crystal & space group & method & mean Bader atomic volume of uranium [Å³] & mean Bader atomic volume of sulfur [Å³] & mean Bader atomic volume of iodine [Å³] \\
\hline
USI3 & Imma, no. 74 & r2SCAN+rVV10 & 20.0 & 35.0 & 48.5 \\